First-principles data

Task: estimate the DFT (r2SCAN) result for a neutral N-site vacancy (VN) in NaB4C2N3 (C2/c).
Answer: change in net magnetic moment per vacancy 1 Bohr magnetons

Task: estimate the r2SCAN+rVV10 result for Ni6P2S (P-62m).
Answer: density 7.52 g/cm3, energy above the convex hull of competing phases 149 meV/atom, cohesive energy 4.75 eV per atom and total DOS at the Fermi energy 0.66 per eV per atom

Task: estimate the the study of adsorption in BEEF-vdW (on RPBE's structures) result for the (001) surface plane of HfGeS (P4/nmm) (slab: large).
Answer: BEEF-vdW ensemble uncertainty in the H adsorption energy 0.11 eV

Q: What does hybrid DFT (HSE06) give for MoW3Al2Cu2O16 (P1)?
A: The theoretical smallest direct band-gap energy E_g,dir is 1.89 eV, the theoretical band gap including spin-orbit coupling is 1.81 eV, the density is 7.05 g/cm3 and the energy above the convex hull of competing phases is 69 meV/atom.

Q: What does DFT (r2SCAN) give for Y5N3Te3 (Cmcm)?
A: The density is 4.78 g/cm3, the energy above the convex hull of competing phases is 112 meV/atom and the cohesive energy is 5.53 eV per atom.

Q: What does DFT (r2SCAN) give for Zn2CuTi (P4/mmm)?
A: The average volume per atom is 14.3 Å³ per atom.

Task: estimate the DFT (r2SCAN) result for Tc2SmSi2 (I4/mmm) (no spin).
Answer: heat of formation -0.65 eV per atom

Q: What does DFT (r2SCAN) give for Sn2CuMgSiAs5 (P1)?
A: The net spin moment is 0.00 μ_B/atom.